PBEsol run on OH-terminated α-cristobalite SiO₂(101) with 4.9 single Si-OH groups per nm², band of the Si-O stretch of OH bonded to Si (mixed with the motion of the slab's own bonds; 4 modes per cell) at the reacting site after the step In-O-H* + HfCl4 → In-O-HfCl3* + HCl (earlier: InMe3 binds at O-H and loses Me as CH4, then H2O replaces the grafted group's Me with OH, releasing CH4 (twice)), supercell cross-section 1.6 nm² (remark: not checked against measurements; another conformer than in r2SCAN+rVV10; the product may have lower forms; rough, from few k-points) finished: infrared intensity (per cell, summed over both in-plane directions) = 270 km/mol
PBEsol run on β-Si3N4(0001) with 6.0 NH2 and 6.0 NH per nm², band of the scissor of NH2 bonded to Hf (mixed with the scissor of NH2 bonded to Hf and Si; scissor of NH2 bonded to Si; 2 modes per cell) at the reacting site before the step N-HfCl(NH2)2* + NH3 → N-Hf(NH2)3* + HCl (earlier: HfCl4 binds at N-H and loses Cl as HCl, then NH3 replaces the grafted group's Cl with NH2, releasing HCl (twice)), 1.5 nm² cell (remark: not checked against measurements) finished: infrared intensity (per cell, field normal to the surface) = 28 km/mol